DFT results

compound, space group, case, experiment, method, remark, result
PtGe11O24, C2, -, -, r2SCANh, -, mass per unit volume 6.94 g/cm³
KSnPS4, P21, -, "KSnPS4 (phase not stated): density 3.011 g/cm³ (single crystal, 100 K, calculated from X-ray cell)", r²SCAN, -, mass per unit volume 2.87 g/cm³; formation energy ΔE_cp relative to the most competing phases -3 meV/atom; cohesive energy 3.50 eV per atom
Zr9Au4C6, R-3m, (0001) surface, -, r²SCAN, "on (0001), O next to Au, H to Au and Zr", "energy of dissociatively adsorbed H2O with adjacent fragments, using the r²SCAN functional 0.50 eV"
ordered Mg0.25Hg0.75Te, P-43m, interstitial H atom, -, "r2SCAN+rVV10, against HSE06's band edges", -, defect formation energy of interstitial hydrogen in the +1 charge state for E_F at the top of the valence band 1.04 eV
Zr9Be8PbSi8Bi, P2/m, -, -, r²SCAN, -, elongation of the equilibrium morphology 1.06; Wulff shape flatness 7; relative area of the most exposed facet family in the Wulff construction 80 %; weighted surface energy of the Wulff shape 0.63 J m-2; energy of formation of a 5 nm nanocrystal -0.559 eV per atom; ECS sphericity 0.51
Hf2V2Si3, P21/c, (21-1) surface, -, r²SCAN, -, surface energy per unit area 2.17 J m-2
Mn5Fe5Si6, Amm2, -, -, r²SCAN, -, magnetization M 1.52 Bohr magnetons per atom
La2BeO4, Pnma, -, -, HSE06, -, calculated energy band gap 5.25 eV